Simulation summary

CaAg2In, (10-10) film, about 8 Å thick (on the ordered crystal's own axes), with Cu for the outermost Ag; PBEsol; density of electronic states g(E) within roughly 0.2 eV on either side of the Fermi level 0.480 states/eV per atom
ZnGaAlO4 [Imma]; PBEsol; static dielectric constant 10.0
Hf₂MoPd [No. 123]; r2SCAN+SOC (remark: doubtful: it includes the strain energy of another functional's geometry); formation enthalpy -0.46 eV per atom
ScTi₅N₆ [No. 12]; HSE06; density of electronic states g(E) within roughly 0.4 eV on either side of the Fermi level 0.303 states/eV per atom
Ti₂V₃Cu [No. 166]; PBEsol; calculated E_g 0.00 eV
chalcopyrite MgGeAs₂, substitutional platinum impurity at the germanium site, 1 in 8; HSE06; calculated E_LUMO − E_HOMO 0.000 eV
MgScPd₆ [No. 123], neutral palladium antisite on the magnesium site, 32-atom cell; r2SCAN; average outward relaxation of the first-neighbor shell around the defect -0.008 angstrom; max. displacement of host atoms 0.014 angstrom
ScRhPt2 [P4/mmm], neutral Pt vacancy, 32-atom cell; r2SCAN; average outward relaxation of the first-neighbor shell around the defect -0.036 angstrom; max. displacement of host atoms 0.080 angstrom
Au₇Al₃ [No. 186]; HSEsol; density of electronic states g(E) within roughly 0.4 eV on either side of the Fermi level 0.231 states/eV per atom
ordered Ta₀.₅Nb₀.₅WS₄ [No. 156], neutral interstitial lithium, 36-atom cell; rev-vdW-DF2; density of electronic states g(E) within roughly 0.4 eV on either side of the Fermi level 0.459 states/eV per atom
(110)-oriented NbCo₄Al₅ surface [No. 123], 6.0 Å film; HSE06; density of electronic states g(E) within roughly 0.2 eV on either side of the Fermi level 0.460 states/eV per atom
(001)-oriented Na₂ThAg₂Se₄ surface [No. 12], 6.9 Å film; PBEsol; calculated E_g 1.31 eV
(110)-oriented ordered Hf₀.₈Ti₀.₂N surface [No. 87], 19.9 Å film; PBEsol; workfunction 2.79 eV
Fe₁₃Ge₃ [No. 221], substitutional osmium impurity at the iron site (site 2 of 4), 1 in 26; r2SCAN+rVV10; energy of substitution 0.87 eV
LiBa3Nb2O9 [P-3m1], neutral Ba vacancy (site 1 of 2), 45-atom cell; PBEsol; density of electronic states g(E) within roughly 0.4 eV on either side of the Fermi level 0.745 states/eV per atom
ZrSnS₄ [No. 12], two-dimensional crystal, 1 layer; rVV10; cleaving energy 0.35 J m⁻²